We ran DFT (r2SCAN) on tetragonal Ba3TbHg3Tl in P4mm and found that its formation energy from the elements is -0.5 eV per atom.
When InI in Cmcm is calculated with r2SCAN+rVV10, the computed Kane energy EP of the lowest direct interband transition is 2.65 eV.